First-principles data

Formula	Space group	Method	Result
LiCa₁₅In₃₁GeO₆₄	R3m, no. 160	r2SCAN	density 5.51 g/cm³; energy above competing phases 37 meV/atom; cohesive energy 4.81 eV/atom
Ca2LuSbO6	P21/c	r2SCAN	density 6.14 g/cm³; energy above competing phases -46 meV/atom; cohesive energy 5.76 eV/atom
chalcopyrite-ordered GaSb₀.₅As₀.₅	-	r2SCAN+rVV10	density 5.50 g/cm³; cohesive energy 3.28 eV/atom
CsIr3O6	P-31m	r2SCAN	density 7.47 g/cm³; energy above competing phases 83 meV/atom; cohesive energy 4.86 eV/atom; states at Fermi level 0.70 per eV per atom